Q: What does r²SCAN+U give for Li2CaCr2F8 (space group P422)?
A: The theoretical density is 3.36 g/cm3.

Task: estimate the r²SCAN+U result for BaNi$_4$O$_8$ (space group R-3m).
Answer: theoretical density 4.68 g/cm3 and decomposition energy ΔE$_d$ (compound minus competing phases) 41 meV/atom

Q: What does r²SCAN+rVV10 give for KTaF$_6$ (space group F-43m)?
A: The theoretical density is 3.92 g/cm3, the decomposition energy ΔE$_d$ (compound minus competing phases) is 81 meV/atom and the cohesive energy of the solid is 5.27 eV atom⁻¹.

Q: What does r²SCAN+rVV10 give for RbNa2CuSe2 (space group I4/mmm)?
A: The theoretical density is 3.30 g/cm3, the decomposition energy ΔE$_d$ (compound minus competing phases) is 58 meV/atom and the cohesive energy of the solid is 3.08 eV atom⁻¹.

Q: What does DFT-r2SCAN give for K2PdAs2 (space group Cmcm)?
A: The theoretical density is 4.14 g/cm3, the decomposition energy ΔE$_d$ (compound minus competing phases) is 189 meV/atom, the cohesive energy of the solid is 2.75 eV atom⁻¹ and the total DOS at the Fermi energy is 0.65 per eV per atom.

In experiments on CaMoO3 (Pnma), the density is 5.171 g/cm³ (perovskite type, X-ray cell volume).
Task: estimate the r²SCAN+U result for perovskite CaMoO$_3$.
Answer: theoretical density 5.09 g/cm3 and decomposition energy ΔE$_d$ (compound minus competing phases) -20 meV/atom

Task: estimate the DFT-r2SCAN result for NaSn (space group I4$_1$/amd).
Answer: theoretical density 4.49 g/cm3, decomposition energy ΔE$_d$ (compound minus competing phases) 89 meV/atom, cohesive energy of the solid 2.34 eV atom⁻¹ and total DOS at the Fermi energy 0.30 per eV per atom

Q: What does DFT-r2SCAN give for Fe$_2$Pd$_4$As (space group P-4m2)?
A: The theoretical density is 9.54 g/cm3, the decomposition energy ΔE$_d$ (compound minus competing phases) is 126 meV/atom, the cohesive energy of the solid is 4.22 eV atom⁻¹ and the total DOS at the Fermi energy is 0.55 per eV per atom.

Q: What does r²SCAN+U give for K2Ni(O2)2 (space group Immm)?
A: The theoretical density is 2.62 g/cm3 and the decomposition energy ΔE$_d$ (compound minus competing phases) is 245 meV/atom.

Task: estimate the DFT-PBE result for ZrRe2 (space group P63/mmc).
Answer: theoretical density 14.61 g/cm3, cohesive energy of the solid 7.66 eV atom⁻¹ and total DOS at the Fermi energy 0.88 per eV per atom

Task: estimate the DFT-PBE result for Sr$_2$Pd$_8$Al$_9$ (space group R-3m).
Answer: theoretical density 6.38 g/cm3, cohesive energy of the solid 4.04 eV atom⁻¹ and total DOS at the Fermi energy 0.45 per eV per atom

Q: What does r²SCAN+U+rVV10 give for NaMn$_2$O$_3$(OH) (space group Cmc2$_1$)?
A: The theoretical density is 4.18 g/cm3 and the decomposition energy ΔE$_d$ (compound minus competing phases) is 35 meV/atom.

Q: What does r²SCAN+D4 give for B$_2$H$_5$Cl (space group P2$_1$)?
A: The theoretical density is 1.01 g/cm3.

Task: estimate the DFT-r2SCAN result for Li$_2$Th$_3$Sb$_2$O$_4$ (space group R-3m).
Answer: theoretical density 7.92 g/cm3, decomposition energy ΔE$_d$ (compound minus competing phases) 131 meV/atom and cohesive energy of the solid 5.99 eV atom⁻¹

Task: estimate the DFT-r2SCAN result for BaMg$_5$Bi$_4$ (space group P-3m1).
Answer: theoretical density 5.85 g/cm3, decomposition energy ΔE$_d$ (compound minus competing phases) 11 meV/atom and cohesive energy of the solid 2.52 eV atom⁻¹

Q: What does BEEF-vdW give for Pd$_3$Sn (space group Pm-3m)?
A: The theoretical density is 10.77 g/cm3 and the total DOS at the Fermi energy is 0.21 per eV per atom.